A Cd substitutional on In in bixbyite In2O3 (Ia-3, No. 206) (charge 0, spin 1/2, on the In site with 6 O at a mean 2.19 Å, about C2 symmetry, nucleus: In with 6 O at 2.13 to 2.24 Å, 2.24 Å from the atom with the most spin, mean of 2 alike) was studied in r2SCAN on HSE06 geometries (remark: the sign means little, as η is near 1), where its e²Qq/h of ¹¹⁵In equals 96.3 MHz.